DFT results

Cd3MgTi8 (C2/m, no. 12) by DFT (PBEsol) → crystal density 5.822 g/cc, average nearest-neighbor distance 2.794 Å, lattice parameter a 7.951 Å, unit-cell parameter b 7.971 Å, lattice constant c 6.990 Å, lattice parameter β (conventional cell) 106.5 °
Cu2PS4 (I-42m, no. 121), +1.2% equibiaxial strain in (001) by r2SCAN meta-GGA → ε_⊥ (normal to the (001) plane) -1.825 %
Zn4SSe2Te (P-4m2, no. 115) by DFT (PBEsol) → CBM effective mass 0.10 m_e
Ge5Si3 (Cm) by HSE06 hybrid DFT → atomic volume 21.8 Å3/atom
PtYP2 (I-4m2, no. 119) by r2SCAN meta-GGA → in-plane ρλ product 18.12 10⁻¹⁶ Ω m², ρ_0 × λ (∥ c) 14.24 10⁻¹⁶ Ω m²
Ga3CuP2Se2 (P-4m2, no. 115) by DFT (PBEsol) → calculated smallest direct gap 0.435 eV
Zn2RuZr2 (I4/mmm, no. 139) by AM05 → density of states within about 0.2 eV of the Fermi energy 0.750 states/eV per atom
FeGa2Si (P63/mmc), -3.6% biaxial strain in the (0001) plane, other dimensions held by WC → density of states within about 0.2 eV of the Fermi energy 0.386 states/eV per atom, total energy per atom referenced to zero strain 47.54 meV atom⁻¹, average in-plane stress (σ_xx + σ_yy)/2 (tensile > 0) -17.39 GPa
AlCu2Ca (P63/mmc, no. 194), in the BaCu2Al lattice by HSE06 hybrid DFT → density of states within about 0.2 eV of the Fermi energy 0.401 states/eV per atom
Fe2MnRu6Nb3 (Immm, no. 71) by r2SCAN meta-GGA (remark: doubtful: the average over energy may be far from the value at the Fermi level itself, and can even change the other way) → density of states within about 0.4 eV of the Fermi energy 0.466 states/eV per atom
W2TaZrSi2 (Fmm2, no. 42) by DFT (PBEsol) → enthalpy of formation -0.41 eV atom⁻¹
PdPtSi (P4/nmm, no. 129) by MACE-MPA-0 (machine-learned potential) (remark: without LO-TO splitting) → ω_max(Γ) 462 cm⁻¹